With r²SCAN, we obtain for a HfRhSi(001) slab (#62) (11.1 Å slab) a computed band gap of 0.00 eV.
With HSEsol, we obtain for Nb5Au (#65) a computed band gap of 0.00 eV.
Calculations on Cu2HgSiS2TeSe (P1) with HSE yield a computed band gap of 1.19 eV.
Calculations on the (11-20) surface of InGaF6 (R-3) (10.3 Å film) with HSE yield a computed band gap of 5.56 eV.
Calculations on a (100)-oriented slab of ScAu8Ag2 (approximately 14 Å thick, indexed in the ordered unit cell, with Zn on the outermost Ag sites) with GGA-PBEsol yield a computed band gap of 0.00 eV.
With r²SCAN, we obtain for a Sc3Cu(010) slab (#62) (8.7 Å slab) a computed band gap of 0.00 eV.
With HSE, we obtain for a RhPtGe(110) slab (#216) (4.1 Å slab) a computed band gap of 0.00 eV.
With HSE12s, we obtain for Be2SnGeP4 (#82) a computed band gap of 1.63 eV.